First-principles data

According to DFT (PBEsol), Ca substituting for Cr in A15 Cr3Rh (Pm-3n) (1 in 24) (remark: doubtful: the cells may differ in a second way, such as a distortion that only some of them made, so their differences needn't come from the stated change) has a substitutional energy of 3.10 eV.
According to r2SCAN+rVV10, Mn<sub>Ir</sub> (site 1 of 3) in monoclinic MgSc<sub>6</sub>Ir<sub>5</sub> (C2/m, no. 12) (1-in-10 replacement) has a substitutional energy of 3.08 eV.
At the hybrid DFT (HSE06) level, Cu<sub>Sn</sub> in A15 Ta<sub>3</sub>Sn (1-in-8 replacement) shows a substitutional energy of 2.00 eV.
According to AM05, Br substituting for Cl in PbFCl-type CaHCl (P4/nmm) (1 in 16) (remark: doubtful: it includes the strain energy of another functional's geometry) has a substitutional energy of 0.56 eV.
At the hybrid DFT (HSE06) level, Mg substituting for Au in A15 V3Au (Pm-3n) (1 in 8) shows a substitutional energy of 1.39 eV.
According to hybrid DFT (HSE06), Y<sub>Ba</sub> (site 1 of 2) in monoclinic Ba<sub>2</sub>ZnO<sub>3</sub> (C2/c, no. 15) (1-in-8 replacement) (remark: doubtful: it includes the strain energy of another functional's geometry) has a substitutional energy of 0.26 eV.
According to DFT (r2SCAN), In<sub>Po</sub> in cubic Rb<sub>2</sub>PoBr<sub>6</sub> (Fm-3m, no. 225) (1-in-4 replacement) has a substitutional energy of -0.35 eV.
According to DFT (PBEsol), Ru<sub>Ir</sub> in trigonal ZrIrP (P31m, no. 157) (1-in-9 replacement) has a substitutional energy of -0.16 eV.
At the PET-OMat-S (machine-learned potential) level, Sn substituting for Cu (site 2 of 2) in famatinite Cu3SbS4 (I-42m) (1 in 12) shows a substitutional energy of 0.84 eV.
According to r2SCAN+rVV10, Sr substituting for K (9-fold site) in K3Ni2F7 (I4/mmm) (1 in 6) (remark: not the ground state) has a substitutional energy of -0.89 eV.
At the DFT (PBEsol) level, Nb substituting for Si in La2SiO5 (P21/c) (1 in 4) shows a substitutional energy of 2.67 eV.
At the WC level, Mo<sub>V</sub> in cubic CaPd<sub>3</sub>V<sub>4</sub>O<sub>12</sub> (Im-3, no. 204) (1-in-8 replacement) (remark: doubtful: it includes the strain energy of another functional's geometry) shows a substitutional energy of 1.61 eV.
At the r2SCAN+rVV10 level, Ba<sub>Sr</sub> in orthorhombic Sr<sub>2</sub>Pd<sub>4</sub>GeAs<sub>3</sub> (C222, no. 21) (1-in-6 replacement) shows a substitutional energy of 0.04 eV.
According to hybrid DFT (HSE06), Fe substituting for Pt (site 5 of 7) in Pt7Ag5 (Cm) (1 in 21) (remark: doubtful: it includes the strain energy of another functional's geometry) has a substitutional energy of -1.11 eV.
At the r2SCAN+D3(BJ) level, As substituting for Se (6-fold site) in Sc2Se3 (R-3m) (1 in 21) shows a substitutional energy of 2.05 eV.
At the PET-OMat-S (machine-learned potential) level, Mo<sub>Ta</sub> in tetragonal TaNbAl<sub>2</sub> (P4/mmm, no. 123) (1-in-8 replacement) shows a substitutional energy of 0.40 eV.
At the DFT (r2SCAN) level, Te substituting for Se in Zr2Se (P63/mmc) (1 in 8) shows a substitutional energy of 1.44 eV.
According to DFT (LDA), Te<sub>Br</sub> (2-fold site) in rhombohedral KBr<sub>3</sub> (R-3m, no. 166) (1-in-24 replacement) has a substitutional energy of 1.38 eV.
According to SevenNet-l3i5 (machine-learned potential), Rh substituting for Ti in Ti3InN (Pm-3m) (1 in 24) has a substitutional energy of 1.42 eV.
At the optB88-vdW level, Hg<sub>Al</sub> in tetragonal SrRhAl<sub>4</sub>Si<sub>2</sub> (P4/mmm, no. 123) (1-in-16 replacement) (remark: doubtful: it includes the strain energy of another functional's geometry) shows a substitutional energy of 1.21 eV.
According to DFT (PBEsol), Ca substituting for Mg in MgCe2Si2 (P4/mbm) (1 in 6) has a substitutional energy of 0.34 eV.
According to DFT (PBEsol), Cd<sub>Al</sub> in hexagonal YRu<sub>3</sub>AlSn (P-6m2, no. 187) (1-in-6 replacement) has a substitutional energy of 1.98 eV.
According to DFT (r2SCAN), S<sub>O</sub> in double perovskite Sr<sub>2</sub>CoNbO<sub>6</sub> (Fm-3m, no. 225) (1-in-24 replacement) has a substitutional energy of 4.40 eV.
At the DFT (PBEsol) level, N<sub>O</sub> (14-fold site) in tetragonal Ba<sub>3</sub>GaO<sub>5</sub> (I4/mcm, no. 140) (1-in-20 replacement) shows a substitutional energy of 4.86 eV.